DFT results

gas-phase reaction AlMe3 + H2O → AlMe2(OH) + CH4; ωB97M(2)//PBE0-D3(BJ) (remark: not checked against measurements; the reactants first form a complex; the barrier from the reactants' complex may be much higher); activation enthalpy at 298 K (one step, from separated reactants) -8.0 kJ/mol
gas-phase reaction Ir(hfac)(CO)2 + H2 → IrH(CO)2 + Hhfac, hfac: hexafluoroacetylacetonato; r2SCAN-D4//ωB97M-V (remark: not checked against measurements; the saddle lies below the separated products; oxidative addition wasn't searched); activation enthalpy at 298 K (one step, from separated reactants) 102.8 kJ/mol
the gas-phase reaction Hf(NMe2)3(NiPr2) → HfH(NMe2)3 + iPrN=CMe2; r2SCAN-D4//PBE0-D3(BJ) (remark: not checked against measurements; the saddle lies below the separated products); activation enthalpy at 298 K (one step) 145.9 kJ/mol
gas-phase reaction Sn(NMe2)4 + NH3 → Sn(NH2)(NMe2)3 + HNMe2; CCSD(T)//PBE0-D3(BJ) (remark: not checked against measurements; the barrier from the reactants' complex may be much higher); activation enthalpy at 298 K (one step, from separated reactants) 39.0 kJ/mol
gas-phase reaction Ru(dmbd)(CO)2 + Si(NH2)(OSiH3)3 → RuH(NHSi(OSiH3)3)(dmbd)(CO)2, second reactant: a molecular model of an amino group on oxide; surface modeled: silicon oxynitride; dmbd: 2,3-dimethylbutadiene; ωB97M-V//ωB97X-D3(BJ) (remark: not checked against measurements); activation enthalpy at 298 K (from separated reactants, singlet path) 49.0 kJ/mol
gas-phase reaction Al(iBu)3 + NH3 → Al(iBu)2(NH2) + isobutane; ωB97M(2)//PBE0-D3(BJ) (remark: not checked against measurements; the barrier from the reactants' complex may be much higher); activation enthalpy at 298 K (one step, from separated reactants) 23.2 kJ/mol
gas-phase reaction SiHMe(OEt)2 + H2O → SiH(OH)(OEt)2 + CH4; PBE0-D3(BJ) (remark: not checked against measurements; the barrier from the reactants' complex may be much higher); activation enthalpy at 298 K (one step, from separated reactants) 153.7 kJ/mol; activation entropy at 298 K and 1 bar (one step, from separated reactants) -176 J/(mol K)
the gas-phase ligand exchange MoBr4 + SiH2Cl2 → MoBr3Cl + SiH2BrCl; ωB97M-V//ωB97X-D3(BJ) (remark: not checked against measurements); activation enthalpy at 298 K (from separated reactants, triplet path) 77.8 kJ/mol
Ni(dmap)2 + H → Ni(CH3N(CH3)CH2C(CH3)O)(dmap) + H2 abstraction channel in the gas phase, dmap: 1-dimethylamino-2-propoxide; PBE0-D3(BJ)//ωB97X-D3(BJ) (remark: the same calculation in ωB97M-V missed its lab check on activation energies); activation enthalpy at 298 K (from separated reactants, doublet path) -9.6 kJ/mol
vapor-phase conversion of GaF3 and SiH3 into GaF2 and SiH3F by an abstraction mechanism; CCSD(T)//ωB97X-D3(BJ) (remark: the same calculation in ωB97M-V missed its lab check on activation energies; its basis overbinds saddles with such heavy atoms, so the barrier is probably too low); activation enthalpy at 298 K (from separated reactants, doublet path) -30.2 kJ/mol
homogeneous gas-phase silylation step Ni(CH2CHCH2)2 + SiH4 → Ni(CH2CHCH2)(SiH3) + CH3CHCH2; r2SCAN-D4//ωB97X-D3(BJ) (remark: not checked against measurements; the saddle lies below the separated products); activation enthalpy at 298 K (from separated reactants, singlet path) 34.3 kJ/mol
the gas-phase reaction MoCpEt(CO)3 + H2 → MoCpH(CO)3 + C2H6; CCSD(T)//PBE0-D3(BJ) (remark: not checked against measurements; oxidative addition wasn't searched); activation enthalpy at 298 K (one step, from separated reactants) 198.2 kJ/mol
the gas-phase reaction Al(C2H5)2(dmap) → Al(CH3N(CH3)CHCH(CH3)O)(C2H5) + C2H6, dmap: 1-dimethylamino-2-propoxide; PBE0-D3(BJ) (remark: the same calculation in ωB97M-V missed its lab check on main-group barriers); activation enthalpy at 298 K (one step) 239.5 kJ/mol; activation entropy at 298 K and 1 bar (one step) 1 J/(mol K)
bimolecular gas-phase exchange MoOCl4 + Si2H6 → MoH(O)Cl3 + SiH3SiH2Cl; PW6B95-D3(BJ)//ωB97X-D3(BJ) (remark: not checked against measurements; part of the path wasn't followed, so the barrier may be higher); activation enthalpy at 298 K (from separated reactants, singlet path) 62.1 kJ/mol
the gas-phase ligand exchange TaF5 + SiH2Cl2 → TaClF4 + SiH2ClF; ωB97M-V//ωB97X-D3(BJ) (remark: not checked against measurements); activation enthalpy at 298 K (from separated reactants, singlet path) 27.8 kJ/mol
the gas-phase reaction GaMe2(NHMe) → GaHMe2 + HN=CH2; CCSD(T)//PBE0-D3(BJ) (remark: not checked against measurements); activation enthalpy at 298 K (one step) 164.4 kJ/mol